{"compound": "InGaZnO4 with an amorphous structure", "system": "O atom (bonded to 1 In, 1 Ga and 1 Zn; 2.51 Å from the defect) at an O vacancy holding one H (charge -1; as H on metal; the missing O was bonded to 2 In, 1 Ga and 1 Zn; nearest metals Zn at 1.6 Å, Ga at 2.2 Å, In at 2.4 Å, Ga at 3.1 Å and In at 3.3 Å)", "method": "DFT (r2SCAN)", "remark": "such values missed their lab check; a learned potential made the glass; metals trap two of the electrons, and in HSE06 such forms are almost never as stable as charge +1", "electric quadrupole coupling constant C_Q of the O-17 nucleus [MHz]": 2.75, "asymmetry parameter η of the electric field gradient tensor": 0.41}